DFT results

Q: What does DFT (r2SCAN) give for Bi1 Ga5 Ge2 (space group Pm, #6)?
A: The atomic volume is 23.4 Å³ per atom.